Computed values

WC gives Ru2SbAsS2 (space group No. 4) (remark: doubtful: it includes the strain energy of another functional's geometry) a formation energy per atom of -0.52 eV/atom.

rVV10 gives ordered MoSe1.6Te0.4 (space group No. 8) a formation energy per atom of -0.50 eV/atom.